Computed values

* orthorhombic Ag14PdPt (space group Amm2), neutral Pt(Ag) defect (site 5 of 7), 32-atom supercell, referenced to the pure elements: PET-MAD-S 1.6 (machine-learned potential) defect formation energy 0.04 eV
* trigonal Al2Ga6AsSb7 (space group P3m1), neutral v(Ga) defect (site 5 of 6), 48-atom supercell, referenced to the pure elements: r2SCAN defect formation energy 2.68 eV
* In2GaSb3 (space group Cm), neutral Sb interstitial, 30-atom cell, from the pure elements: PET-OMat-S (machine-learned potential) defect formation energy 2.05 eV
* Zr5TaSb2 (space group C2/c), neutral Sb-on-Ta antisite, 32-atom cell, from the pure elements: HSE06 (remark: doubtful: it includes the strain energy of another functional's geometry) defect formation energy -2.21 eV